First-principles data

We ran HSE06 hybrid DFT on Hf2SiO (P63/mmc) (under biaxial strain of +0.5% in the (0001) plane) and found that its lowest ω_opt(Γ) (< 0 if imaginary) is 59.30 1/cm.

We ran MS0 on ordered NbAs0.125P0.875 (Cmm2) and found that its average DOS within approximately ±0.4 eV of the Fermi level is 0.213 states/eV per atom.

When Zn4STe3 (R3m) is calculated with PET-OMAD-S (machine-learned potential), the lowest ω_opt(Γ) (< 0 if imaginary) is 35.54 1/cm.

We ran r2SCAN meta-GGA on AuFeI4 (I-4) (remark: not the ground state) and found that its heat of formation is -0.39 eV atom⁻¹.